[DFT (PBEsol)] CaN2 (calcium diazenide) in I4/mmm, no. 139, (1 0 0) facet, 8.9 Å slab: surface energy γ = 0.67 J/m^2
[DFT (PBEsol)] Ti2SnSi3O12 in P1, no. 1: mean interatomic distance between tin and its 4 nearest neighbouring atoms = 1.940 Å
[PET-OMat-S (machine-learned potential)] (11-20) NaBa3N surface in P63/mmc, no. 194, 12.5 Å slab: surface energy γ = 0.11 J/m^2
[DFT (PBEsol)] Si2GeC in P-4m2, no. 115: density ρ = 3.925 g/cm³, average nearest-neighbor distance ⟨d_NN⟩ = 2.059 Å, mean interatomic distance between germanium and its 4 nearest neighbouring atoms = 2.316 Å, mean interatomic distance between carbon and its 4 nearest neighbouring atoms = 1.974 Å
[r2SCAN meta-GGA] Hf2CO in R-3m, (10-10) surface, 5.6 Å film: electronic DOS in a window of about ±0.2 eV centered on the Fermi energy = 0.399 states/eV per atom
[DFT (PBEsol)] MoWSi4 in Cmmm, (100) surface, 4.5 Å film: average nearest-neighbor distance ⟨d_NN⟩ = 2.518 Å, vertical distance between the film's topmost and bottommost nuclei = 2.435 Å, shortest interatomic distance = 2.514 Å
[DFT-LDA] NbWS4 in P-6m2, no. 187, substitutional P on the S site (P_S) (next to 3 W), 25% P doping: electronic DOS in a window of about ±0.4 eV centered on the Fermi energy = 0.174 states/eV per atom
[RPBE] GeSi3C3Sn in P3m1, no. 156: electronic DOS in a window of about ±0.4 eV centered on the Fermi energy = 0.113 states/eV per atom
[optB86b-vdW] (10-10) PdCo2Si6 surface in P-3m1, no. 164, 6.5 Å slab: electronic DOS in a window of about ±0.2 eV centered on the Fermi energy = 0.472 states/eV per atom
[PBE+D3(BJ)] GaTe (gallium telluride), substitutional Sb on the Te site (Sb_Te) in a sheet, substituted fraction x = 1/18 (remark: doubtful: the moment doesn't fit the electron count, so bands are partly filled on this k-mesh): calculated maximum bandgap in the neighbourhood of the Fermi energy = 1.144 eV, calculated HOMO-LUMO gap = 0.000 eV
[PBEsol+D3(BJ)] Bi3SbTe6 in Pm, no. 6, 2D form, layer count 1: E_vac − E_VBM = 5.27 eV
[r2SCAN meta-GGA] (1 1 0) cubic gallium arsenide surface, 4.0 Å slab: surface energy γ = 0.57 J/m^2; vs experiment: surface energy = 0.76 J/m² ((110) face, fracture surface energy)